{"compound": "amorphous InGaZnO4 of low density (4.75 g/cm³)", "system": "O atom (bonded to 1 In, 1 Ga and 1 Zn; 2.78 Å from the defect) at an O vacancy holding one H (charge -1; as H on metal; the missing O was bonded to 2 In and 1 Ga; nearest metals Ga at 1.9 Å, In at 2.0 Å, In at 3.1 Å, Zn at 3.1 Å and In at 3.8 Å)", "method": "r²SCAN", "remark": "such values missed their lab check; a learned potential made the glass; it may ionize in a larger cell; metals trap two of the electrons, and in HSE06 such forms are almost never as stable as charge +1", "C_Q(¹⁷O) [MHz]": 5.30, "quadrupolar asymmetry": 0.46}
{"compound": "single gas-phase pair of neutral P and V atoms", "system": "lowest electronic state found, the interaction energy over the bare nuclei's repulsion", "method": "scalar-relativistic r2SCAN", "remark": "not checked against measurements; r2SCAN's free V atom has a configuration that isn't the lowest in CCSD(T)", "interatomic screening function at 1.4 Å separation": 0.00259, "interatomic screening function at 1.5 Å separation": 0.00138, "interatomic screening function at 1.6 Å separation": 0.000450, "interatomic screening function at 1.8 Å separation": -0.000674, "interatomic screening function at 2 Å separation": -0.00114}
{"compound": "gas-phase dissociative electron attachment e⁻ + BeMe2 → BeMe + CH3⁻", "method": "ωB97M-V//ωB97X-D3(BJ)", "remark": "not checked against measurements", "thermodynamic threshold energy at 0 K [eV]": 4.09}
{"compound": "surface reaction CoF2_ads → CoF_ads + F_ads on CoSi(100), Co/Si termination", "method": "optB88-vdW//rev-vdW-DF2", "remark": "this method puts whole depositions too far uphill", "ΔE of reaction with adsorbates at infinite separation [eV]": -0.53}
{"compound": "a shorted capacitor of polar (Pca21) HfO2 (001) between Mo(110) electrodes", "system": "6 cation planes thick, bcc Mo strained to fit the film, abrupt single-domain model, polarization counted from cubic fluorite, at the interface that the polarization points toward", "method": "r2SCAN+rVV10", "remark": "not checked against measurements", "interfacial O–Mo contact density (O in the film, Mo in the electrode) [per nm²]": 8.9, "minimum distance between O in the film and Mo in the electrode [Å]": 2.07, "average O–Mo contact length (O in the film, Mo in the electrode) [Å]": 2.14, "interfacial Hf–Mo contact density (Hf in the film, Mo in the electrode) [per nm²]": 28.0, "minimum distance between Hf in the film and Mo in the electrode [Å]": 2.82, "average Hf–Mo contact length (Hf in the film, Mo in the electrode) [Å]": 3.22}
{"compound": "bare Mo(110)", "system": "Si atom (in SiH; bonded to H, and to 4 Mo of the surface) of reacted SiH4 (split into SiH (on Mo) and 3 × H (on Mo)), coverage 0.89 per nm²", "method": "r2SCAN ΔSCF on r2SCAN+rVV10 geometries", "remark": "its lab check passed, but had no case like this; other products may be lower", "Fermi-referenced Si 2p3/2 XPS binding energy calibrated to a single measured peak [eV]": 98.90}
{"compound": "amorphous indium gallium oxide with an atomic In:Ga ratio of 1:1", "system": "Ga atom (bonded to 4 O; 1.83 Å from the defect) at an O vacancy (charge +2; the missing O was bonded to 1 In and 2 Ga; nearest metals Ga at 1.7 Å, Ga at 1.8 Å, In at 2.1 Å, Ga at 3.0 Å and Ga at 3.2 Å)", "method": "HSE06 on r2SCAN geometries", "remark": "such values missed their lab check; a learned potential made the glass; the sign means little, as η is near 1", "⁷¹Ga QCC (C_Q) [MHz]": -13.0}
{"compound": "reaction Ru(C6H6)(chd)* → Ru(cyclo[CH2CHCHCHCHCH])(C6H6)* + H* on Ru(10-15)", "system": "chd: 1,3-cyclohexadiene", "method": "optB88-vdW//rev-vdW-DF2", "remark": "this method puts whole depositions too far uphill", "ΔE of reaction with adsorbates at infinite separation [eV]": -2.14}
{"compound": "Si(111) with singly terminated top-layer atoms (7.8 per nm² carrying Cl instead of H, any others keeping H)", "system": "recoil ejection of SiCl from the surface, kick along the outward normal to the group SiCl as a whole, which has 3 Si-Si bonds to the surface and whose Si lies 2.06 Å below the highest atom, 1.15 nm² cell at 0 K", "method": "r2SCAN+rVV10 on r2SCAN geometries", "remark": "the same calculation in r2SCAN missed its lab check on differences between elements' cohesive energies", "ΔE for removal of neutral SiCl to infinity (all atoms frozen) [eV]": 6.44}
{"compound": "5-layer stack of MoS2 in AbA BcB CaC BcB CbC stacking", "system": "sites lettered from the bottom, anions in capitals", "method": "LDA", "remark": "not checked against measurements; the LDA lacks long-range dispersion", "Eb per interface [meV/Å²]": 12.66}
{"compound": "gas-phase ion-pair formation e⁻ + HfCl3(OMe) → HfCl2(OMe)⁺ + Cl⁻ + e⁻", "method": "r2SCAN-D4//ωB97X-D3(BJ)", "remark": "not checked against measurements", "thermodynamic threshold energy at 0 K [eV]": 8.85}
{"compound": "HfZrO4 (hafnium zirconate)", "space_group": "P21, no. 4", "system": "silicon interstitial, an ordered alloy", "method": "r²SCAN", "distance between Si and its nearest neighbor O in the +4 charge state [Å]": 1.75, "distance between Si and its nearest neighbor O in the +2 charge state [Å]": 1.73, "distance between Si and its nearest neighbor O in the 0 charge state [Å]": 1.71, "distance between Si and its nearest neighbor O in the -2 charge state [Å]": 1.76}